First-principles data

We ran r²SCAN+D3(BJ) on TiNb3S4Se4 (P3m1) (3 GPa) and found that its volumetric change is -5.799 %.

We ran DFT-HSE06 on CsScS2 (P63/mmc) (1.5 GPa) and found that its volumetric change is -2.823 %.

We ran DFT-r2SCAN on Sn4SSeTe2 (Cmmm) (at 4 GPa) and found that its volumetric change is -6.870 %.

We ran DFT-r2SCAN on BaAu2AlSn (P4/nmm) (2 GPa) and found that its volumetric change is -2.732 %.

When Nb2Fe3Co (P63/mmc) (at 4 GPa) is calculated with DFT-PBEsol, the volumetric change is -1.582 %.

When Ti5WRu4 (P4/mmm) (4 GPa) is calculated with DFT-r2SCAN, the volumetric change is -1.712 %.

When SnCl2F (I4/mmm) (2 GPa) is calculated with DFT-HSE06, the volumetric change is -4.885 %.

When Pb2Zn3S5 (R3m) (1.5 GPa) is calculated with DFT-HSE06, the volumetric change is -2.893 %.

When Ba3W2O9 (R-3m) (3 GPa) is calculated with DFT-HSE06, the volumetric change is -2.645 %.

When IrRh2Pt12 (I4/m) (5 GPa) is calculated with DFT-r2SCAN, the volumetric change is -1.702 %.

When PbSi7C3Ge5 (R3m) (8 GPa) is calculated with DFT-r2SCAN, the volumetric change is -7.080 %.

When Mg2RhAl3 (R-3m) (15 GPa) is calculated with DFT-r2SCAN, the volumetric change is -11.13 %.